DFT results

NScTi (space group P6̄m2)
functional: PET-OMAD-S (machine-learned potential)
c44: 38.99 GPa
Poisson's ratio (Hill): 0.266
polycrystalline P-wave velocity: 6.902 km/s
S-wave velocity of the polycrystalline material: 3.897 km/s
θ_D from the mean sound velocity: 541.1 K

Bi₂Sc₃Se (space group Immm)
functional: PBEsol
ΔE_f: -1.0 eV atom⁻¹

CuPt-ordered AlAs₂Ga
functional: r2SCAN
wavenumber of the lowest-lying optical phonon at the Brillouin zone centre (negative if imaginary): 70.80 cm-1
Tr(κ_L)/3 at 300 K: 43.04 W/(m·K)
κ_L perpendicular to c at 300 K: 45.16 W/(m·K)
c-axis lattice thermal conductivity at 300 K: 38.79 W/(m·K)
mean κ_lat of the monoisotopic crystal at T = 300 K: 43.87 W/(m·K)
experimental value: Al0.5Ga0.5As (alloy, F-43m): thermal conductivity = 11 W/(m K) (alloy)

HfS₃SeZr (space group P3m1)
functional: rVV10
c13: 11.16 GPa
c33: 42.98 GPa
c44: 10.11 GPa
Poisson's ratio (Hill): 0.239

Ta (tantalum metal) (space group Im3̄m)
functional: MS-B86bl
mean density of states in a window of roughly ±0.2 eV centred on E_F: 1.324 states/eV per atom
⟨v_F⟩: 6.103 10⁵ m/s
direction-averaged Drude plasma frequency: 9.097 eV
⟨ρλ⟩ (orientational average): 4.158 10⁻¹⁶ Ω m²
experimental value: plasma energy = 6.2 eV

CuNbNi₆ (space group Cmmm), at 2 GPa
functional: WC
mean density of states in a window of roughly ±0.2 eV centred on E_F: 1.067 states/eV per atom

BaGa₃Rh (space group I4mm)
functional: MACE-MPA-0 (machine-learned potential)
V/N: 22 A^3/atom

AgAuBr₆ (space group R3̄)
functional: HISS
V/N: 29 A^3/atom

S₂Se₂TeTi (space group P1̄)
functional: rVV10
ΔE_f: -0.6 eV atom⁻¹

AlC₄Nb₆Ru (space group P6̄m2)
functional: PBEsol
ΔE_f: -0.5 eV atom⁻¹

Ag₂FePd₃ (space group P4/mmm)
functional: BLYP
net spin moment: 0.6 Bohr magnetons per atom

IK₂O₆Y (space group Fm3̄m), +3% biaxial strain in the (001) plane
functional: MACE-MPA-0 (machine-learned potential)
E(ε) − E(0): 18.68 meV atom⁻¹
average in-plane normal stress (+ tensile, − compressive): 6.320 GPa

ScZn2Si (space group P4/mmm)
functional: PBEsol
remark: without LO-TO splitting
highest Γ-point phonon frequency: 342 cm-1

GeMn₂Pd (space group P4/mmm)
functional: PBEsol
ΔE_f: -0.1 eV atom⁻¹

InB3P2As2 (space group Amm2)
functional: MACE-MPA-0 (machine-learned potential)
remark: without LO-TO splitting
highest Γ-point phonon frequency: 574 cm-1

BaIO₆Tl (space group P312)
functional: PBEsol
ε(0): 12